[vdW-DF-C09] tetragonal WFePt2 (I4/mmm), (100) surface plane, 3.8 Å film: net magnetization = 0.65 μB per atom
[HSE12s] tetragonal Ir4CoAl5 (P4/mmm), (110) surface plane, 8.4 Å film: net magnetization = 0.14 μB per atom
[r2SCAN+rVV10] tetragonal Co6Pd (I4/mmm), (100) surface plane, 3.8 Å film: net magnetization = 1.76 μB per atom
[PBEsol] WCo3 (Pmmn), (100) surface, 4.0 Å film: net magnetization = 0.63 μB per atom
[HSE12s] TiPt2Al4 (R-3m), (0001) surface, 13.8 Å film: net magnetization = 0.15 μB per atom
[PBEsol] cubic Mn2FeSn (F-43m), (110) surface plane, 6.3 Å film: net magnetization = 1.83 μB per atom
[PBEsol] tetragonal Fe2PtPdNi2 (P4/mmm), (110) surface plane, 7.4 Å film: net magnetization = 1.28 μB per atom
[HSE06] tetragonal Sc6RuCo (I4/mmm): net magnetization = 0.38 μB per atom
[HSE12] FeCo4Ni (P3m1), (11-20) surface, 4.9 Å film (remark: doubtful: the cells may differ in a second way, such as a distortion that only some of them made, so their differences needn't come from the stated change): net magnetization = 2.03 μB per atom
[r2SCAN] cubic TmSb (thulium monoantimonide) (Fm-3m): net magnetization = 0.85 μB per atom
[HSE06] rhombohedral K2AgNiBr6 (R-3), (10-10) surface plane, 4.2 Å film: net magnetization = 0.30 μB per atom
[HSE06] MgMnAu2, thin (110)-oriented layer, about 9 Å thick, with Al for the outermost Mg: net magnetization = 1.15 μB per atom
[N12] ScCoCuIn (F-43m), (110) surface, 6.6 Å film: net magnetization = 0.00 μB per atom
[HSE06] YScCr2O8 (I-4m2), (100) surface, 6.9 Å film: net magnetization = 0.17 μB per atom
[PBEsol] tetragonal Cu2CoBr4 (I-42m), (101) surface plane, 4.9 Å film: net magnetization = 0.43 μB per atom
[HSE06] Zr2FeIn, (110) film, about 9 Å thick (on the ordered crystal's own axes): net magnetization = 0.12 μB per atom
[PBEsol] ErAu4 (I4/m), (110) surface, 9.4 Å film: net magnetization = 0.51 μB per atom
[optB88-vdW] orthorhombic VFe3 (Fmmm) (remark: doubtful): net magnetization = 1.30 μB per atom
[PBEsol+SOC] orthorhombic NpPt (Cmcm), (010) surface plane, 5.1 Å film (remark: doubtful: differences from other cells or methods may come from unequal k-meshes, smearings or other settings): net magnetization = 1.85 μB per atom
[HSE12s] rhombohedral Cr2AlC (chromium aluminium carbide) (R-3m), (11-20) surface plane, 5.6 Å film: net magnetization = 1.44 μB per atom
[HSE06] cubic MnIrCoAl (F-43m): net magnetization = 1.22 μB per atom
[RS-DDH] orthorhombic LaCrCl3F3 (Fmm2): net magnetization = 0.38 μB per atom
[HSE06] VSnO4 (Cmmm): net magnetization = 0.17 μB per atom
[r2SCAN] hexagonal WCo5 (P-62m), (10-10) surface plane, 15.1 Å film: net magnetization = 1.15 μB per atom